SrHPO4 in P1 | HSE06 | formation energy: -2.5 eV atom⁻¹; vs experiment: SrHPO4 (phase not stated): formation enthalpy = -1821.7 kJ/mol, or -2.6972 eV/atom (298 K)
Ag2BeSiS4 in Pc | r²SCAN+rVV10 | elastic shear modulus: 24 GPa | modulus of elasticity: 65 GPa
LiSiSe2 in P2/c | r²SCAN+rVV10 | bulk modulus B0: 27 GPa
InSbS4(001) surface in P2/m, monoclinic | RPBE | Ead of H using RPBE: 0.05 eV
Ba3Ti3O6(BO3)2 in P-62m, hexagonal | r²SCANh | formation energy: -3.2 eV atom⁻¹
intermetallic Mo3Co2Au3 in P2/m, monoclinic | r2SCAN | calculated electronic band gap: 0.0 eV
intermetallic ThAg2In in Fm-3m, cubic | r2SCAN | volume per atom: 23 Å³ per atom
LiCuAl in P-3m1 | r2SCAN | elastic shear modulus: 39.5 GPa | modulus of elasticity: 99.9 GPa